Calculated properties

When a single copper impurity atom in LiPt$_{7}$ (Fm$\bar{3}$m, #225) is calculated with r2SCAN, the solution enthalpy ΔH$_{sol}$ of copper is -0.59 eV, the enthalpy of solution of Cu at saturation is 0.07 eV, the V(cell with one Cu solute) − V(pristine cell) is 0.6 Å³ and the ΔH$_{sol}$(saturation) − ΔH$_{sol}$(elemental reference) is 0.66 eV.
We ran HSE06+D3 on Mg$_{2}$Ga$_{2}$Se$_{2}$S$_{3}$ (P$\bar{3}$m1, #164) and found that its theoretical direct band gap is 2.71 eV, its bandgap calculated with spin–orbit coupling (SOC) is 2.66 eV, its ρ is 3.98 g/cm³ and its energy relative to the most stable decomposition products is 4 meV atom⁻¹.
We ran r2SCAN+rVV10 on Ge3TeSe2 (P3m1) and found that its total (electronic + ionic) dielectric constant ε$_{0}$ for screening of a point charge is 70.7.
We ran HSE06 on rocksalt CdS (Fm$\bar{3}$m, #225) and found that its theoretical band-gap energy is 1.2 eV. As measured, CdS (P63mc) has a band gap of 2.41 eV.